## CsUO3Cl (No. 11)
r2SCAN meta-GGA results
electrons per atom (filled shells, O 2p): 4.4
band centre from the valence band top (filled shells, O 2p): -2.54 eV
electrons per atom (filled shells, Cl 3p): 5.5
band centre from the valence band top (filled shells, Cl 3p): -1.68 eV

## CaMg3Pd (Pnma)
r2SCAN meta-GGA results
electrons per atom (filled shells, Pd 4d): 9.7
band centre from the Fermi level (filled shells, Pd 4d): -3.33 eV

## LaYAu2Si2 (No. 164)
r2SCAN meta-GGA results
electrons per atom (filled shells, Au 5d): 9.5
band centre from the Fermi level (filled shells, Au 5d): -5.57 eV
electrons per atom (filled shells, Si 3p): 3.3
band centre from the Fermi level (filled shells, Si 3p): -2.75 eV

## LuTeCl (No. 59)
r²SCAN+rVV10 results
electrons per atom (filled shells, Lu 5d): 1.9
electrons per atom (filled shells, Lu 4f): 14
band centre from the valence band top (filled shells, Lu 4f): -5.40 eV
electrons per atom (filled shells, Te 5s): 1.7
band centre from the valence band top (filled shells, Te 5s): -10.81 eV
electrons per atom (filled shells, Te 5p): 4.6

## Sc3CuZn2 (No. 65)
r2SCAN meta-GGA results
electrons per atom (filled shells, Sc 3d): 2.1
band centre from the Fermi level (filled shells, Sc 3d): -1.69 eV
electrons per atom (filled shells, Cu 3d): 9.7
band centre from the Fermi level (filled shells, Cu 3d): -3.29 eV
electrons per atom (filled shells, Zn 3d): 9.9
band centre from the Fermi level (filled shells, Zn 3d): -7.28 eV

## V5Ge3 (No. 193)
r2SCAN meta-GGA results
electrons per atom (filled shells, V 3d): 4.0
band centre from the Fermi level (filled shells, V 3d): -1.80 eV
electrons per atom (filled shells, Ge 4s): 1.4
band centre from the Fermi level (filled shells, Ge 4s): -9.60 eV
electrons per atom (filled shells, Ge 4p): 3.2
band centre from the Fermi level (filled shells, Ge 4p): -3.70 eV

## In2P2O7 (P21/c)
r2SCAN meta-GGA results
electrons per atom (filled shells, In 5s): 1.2
band centre from the valence band top (filled shells, In 5s): -2.06 eV
electrons per atom (filled shells, In 5p): 0.6
band centre from the valence band top (filled shells, In 5p): -4.86 eV
electrons per atom (filled shells, P 3p): 1.1
band centre from the valence band top (filled shells, P 3p): -6.09 eV

## Ag2SnSbS4 (Pmn21)
r²SCAN+rVV10 results
electrons per atom (filled shells, Ag 4d): 9.8
band centre from the Fermi level (filled shells, Ag 4d): -3.48 eV
electrons per atom (filled shells, Sn 5s): 1.7
band centre from the Fermi level (filled shells, Sn 5s): -6.17 eV
electrons per atom (filled shells, Sn 5p): 1.8
electrons per atom (filled shells, Sb 5s): 1.8

## divanadium carbide (V2C) (No. 164)
r2SCAN meta-GGA results
electrons per atom (filled shells, V 3d): 3.8
band centre from the Fermi level (filled shells, V 3d): -2.32 eV
electrons per atom (filled shells, C 2p): 3.3
band centre from the Fermi level (filled shells, C 2p): -4.48 eV

## barium metavanadate (BaV2O6) (No. 12)
r2SCAN meta-GGA results
electrons per atom (filled shells, Ba 5p): 5.8
band centre from the valence band top (filled shells, Ba 5p): -10.50 eV
electrons per atom (filled shells, V 3d): 2.9
band centre from the valence band top (filled shells, V 3d): -3.26 eV
electrons per atom (filled shells, O 2p): 4.8
band centre from the valence band top (filled shells, O 2p): -2.27 eV

## ThVO4Br (C2/m)
r2SCAN meta-GGA results
electrons per atom (filled shells, Th 6d): 1.4
band centre from the valence band top (filled shells, Th 6d): -3.98 eV
electrons per atom (filled shells, Th 5f): 0.6
band centre from the valence band top (filled shells, Th 5f): -2.96 eV
electrons per atom (filled shells, V 3d): 2.9
band centre from the valence band top (filled shells, V 3d): -4.48 eV

## Sc2CoAl4Ge2 (No. 139)
r2SCAN meta-GGA results
electrons per atom (filled shells, Sc 3d): 2.0
band centre from the Fermi level (filled shells, Sc 3d): -2.25 eV
electrons per atom (filled shells, Co 3d): 8.2
band centre from the Fermi level (filled shells, Co 3d): -2.17 eV
electrons per atom (filled shells, Al 3p): 2.1
band centre from the Fermi level (filled shells, Al 3p): -4.28 eV

## ZnNiMnF6 (No. 163)
r²SCAN+U results
electrons per atom (filled shells, F 2p): 5.8
band centre from the valence band top (filled shells, F 2p): -4.29 eV

## ordered BaIn0.5Al0.5 (No. 44)
r2SCAN meta-GGA results
electrons per atom (filled shells, Ba 5p): 6.0
band centre from the Fermi level (filled shells, Ba 5p): -14.30 eV
electrons per atom (filled shells, In 5s): 1.3
band centre from the Fermi level (filled shells, In 5s): -5.33 eV
electrons per atom (filled shells, In 5p): 2.9
band centre from the Fermi level (filled shells, In 5p): -1.53 eV

## MgGa (No. 63)
r2SCAN meta-GGA results
electrons per atom (filled shells, Ga 4s): 1.4
band centre from the Fermi level (filled shells, Ga 4s): -6.40 eV
electrons per atom (filled shells, Ga 4p): 3.0
band centre from the Fermi level (filled shells, Ga 4p): -2.73 eV

## Sb(SO4)(OH)·H2O (No. 14)
r²SCAN+rVV10 results
electrons per atom (filled shells, Sb 5s): 1.7
band centre from the valence band top (filled shells, Sb 5s): -5.52 eV
electrons per atom (filled shells, Sb 5p): 1.4
band centre from the valence band top (filled shells, Sb 5p): -4.25 eV
electrons per atom (filled shells, H 1s): 0.3
band centre from the valence band top (filled shells, H 1s): -7.28 eV

## MnCu5 (No. 65)
r2SCAN meta-GGA results
electrons per atom (filled shells, Mn 3d): 5.6
band centre from the Fermi level (filled shells, Mn 3d): -3.38 eV
electrons per atom (filled shells, Cu 3d): 9.8
band centre from the Fermi level (filled shells, Cu 3d): -3.19 eV

## Rb4Mg3F10 (No. 139)
r2SCAN meta-GGA results
electrons per atom (filled shells, Rb 4p): 6.0
band centre from the valence band top (filled shells, Rb 4p): -6.60 eV
electrons per atom (filled shells, F 2p): 5.8
band centre from the valence band top (filled shells, F 2p): -1.00 eV

## LaMgInBi3 (No. 11)
r²SCAN+rVV10 results
electrons per atom (filled shells, Bi 6s): 1.7
band centre from the Fermi level (filled shells, Bi 6s): -11.21 eV
electrons per atom (filled shells, Bi 6p): 3.7
band centre from the Fermi level (filled shells, Bi 6p): -2.72 eV

## Ba3Bi2TeO9 (No. 165)
r2SCAN meta-GGA results
electrons per atom (filled shells, Te 5s): 0.7
band centre from the valence band top (filled shells, Te 5s): -9.63 eV
electrons per atom (filled shells, Te 5p): 1.3
band centre from the valence band top (filled shells, Te 5p): -5.57 eV
electrons per atom (filled shells, O 2p): 5.2
band centre from the valence band top (filled shells, O 2p): -2.61 eV

## FeNi2Pt (No. 119)
r2SCAN meta-GGA results
electrons per atom (filled shells, Fe 3d): 6.5
band centre from the Fermi level (filled shells, Fe 3d): -3.61 eV
electrons per atom (filled shells, Ni 3d): 8.8
band centre from the Fermi level (filled shells, Ni 3d): -2.14 eV
electrons per atom (filled shells, Pt 5d): 9.1
band centre from the Fermi level (filled shells, Pt 5d): -4.04 eV

## RbLiTiO3 (No. 63)
r2SCAN meta-GGA results
electrons per atom (filled shells, Rb 4p): 5.9
band centre from the valence band top (filled shells, Rb 4p): -8.83 eV
electrons per atom (filled shells, Ti 3d): 2.1
band centre from the valence band top (filled shells, Ti 3d): -2.34 eV
electrons per atom (filled shells, O 2p): 5.0
band centre from the valence band top (filled shells, O 2p): -1.60 eV

## Hf2NiZn3 (Pmm2)
r2SCAN meta-GGA results
electrons per atom (filled shells, Hf 5d): 3.5
band centre from the Fermi level (filled shells, Hf 5d): -2.26 eV
electrons per atom (filled shells, Ni 3d): 8.8
band centre from the Fermi level (filled shells, Ni 3d): -2.15 eV
electrons per atom (filled shells, Zn 3d): 9.9
band centre from the Fermi level (filled shells, Zn 3d): -7.42 eV

## YCo2Zn4 (No. 139)
r2SCAN meta-GGA results
electrons per atom (filled shells, Y 4d): 3.0
band centre from the Fermi level (filled shells, Y 4d): -2.61 eV
electrons per atom (filled shells, Co 3d): 7.9
band centre from the Fermi level (filled shells, Co 3d): -2.27 eV
electrons per atom (filled shells, Zn 3d): 9.9
band centre from the Fermi level (filled shells, Zn 3d): -7.49 eV

## LiBa2GaS4 (No. 11)
r²SCAN+rVV10 results
electrons per atom (filled shells, Ba 5p): 6.0
band centre from the valence band top (filled shells, Ba 5p): -11.96 eV
electrons per atom (filled shells, Ga 4s): 0.9
band centre from the valence band top (filled shells, Ga 4s): -7.63 eV
electrons per atom (filled shells, Ga 4p): 1.8
electrons per atom (filled shells, S 3p): 5.2

## Na2Co2B12O21 (No. 15)
r²SCAN+U results
electrons per atom (filled shells, Co 3d): 7.2
band centre from the valence band top (filled shells, Co 3d): -2.40 eV
electrons per atom (filled shells, B 2p): 1.1
band centre from the valence band top (filled shells, B 2p): -6.11 eV
electrons per atom (filled shells, O 2p): 4.9
band centre from the valence band top (filled shells, O 2p): -4.23 eV

## C10H10O4S2 (P-1)
r²SCAN+rVV10 results
electrons per atom (filled shells, S 3p): 3.9
band centre from the valence band top (filled shells, S 3p): -3.39 eV

## Cs3Dy3ZrS8 (No. 166)
r²SCAN+rVV10 results
electrons per atom (filled shells, Cs 5p): 6.0
band centre from the valence band top (filled shells, Cs 5p): -7.92 eV
electrons per atom (filled shells, Dy 5d): 1.8
electrons per atom (filled shells, Zr 4d): 2.5
electrons per atom (filled shells, S 3p): 4.9
band centre from the valence band top (filled shells, S 3p): -1.59 eV

## Sc2CoSi2 (No. 12)
r2SCAN meta-GGA results
electrons per atom (filled shells, Sc 3d): 1.9
band centre from the Fermi level (filled shells, Sc 3d): -2.00 eV
electrons per atom (filled shells, Co 3d): 8.0
band centre from the Fermi level (filled shells, Co 3d): -2.00 eV
electrons per atom (filled shells, Si 3p): 3.2
band centre from the Fermi level (filled shells, Si 3p): -3.19 eV

## RbCdAsCl6 (No. 149)
r²SCAN+rVV10 results
electrons per atom (filled shells, Rb 4p): 6.0
band centre from the valence band top (filled shells, Rb 4p): -8.95 eV
electrons per atom (filled shells, Cd 4d): 10
band centre from the valence band top (filled shells, Cd 4d): -6.92 eV
electrons per atom (filled shells, As 4s): 2.0
band centre from the valence band top (filled shells, As 4s): -8.83 eV

## HfRh4Zn2Ga (No. 123)
r2SCAN meta-GGA results
electrons per atom (filled shells, Ga 4s): 1.2
band centre from the Fermi level (filled shells, Ga 4s): -7.44 eV
electrons per atom (filled shells, Ga 4p): 2.4
band centre from the Fermi level (filled shells, Ga 4p): -3.87 eV

## CrSb3(PO4)6 (No. 146)
r²SCAN+U results
electrons per atom (filled shells, P 3p): 1.1
band centre from the valence band top (filled shells, P 3p): -6.24 eV
electrons per atom (filled shells, O 2p): 5.0
band centre from the valence band top (filled shells, O 2p): -3.88 eV